the reaction HCl* → Cl* + H* on Rh(111) precovered with 7.0 Cl per nm², 1.01 nm² cell / rev-vdW-DF2 (remark: this method missed its lab check on clean surfaces' barriers; it binds differently on the clean surface; the clean surface's value is doubtful) / change in apparent activation energy relative to the clean surface, both measured from the gas phase: 0.50 eV
the reaction Mo(C6H6)(CO)3* → Mo(C6H6)(CO)2* + CO* on Mo(110) precovered with 11.4 O per nm², 1.75 nm² cell / optB88-vdW//rev-vdW-DF2 (remark: the same calculation in rev-vdW-DF2 missed its lab check on clean surfaces' barriers; the layer has a lower arrangement that the search missed; the layer rearranges into a higher form than its reference, and a lower one may exist; the clean surface's cell may differ in width) / change in apparent activation energy relative to the clean surface, both measured from the gas phase: 3.21 eV